Simulation summary

DFT-r2SCAN predicts that monoclinic strontium metaniobate has a field gradient Vzz (Sr) of 6.79 ×10²¹ V/m², a field gradient's asymmetry (Sr) of 0.14, a quadrupole coupling size (Sr) of 50.0 MHz and a highest NQR line (Sr) of 8.33 MHz.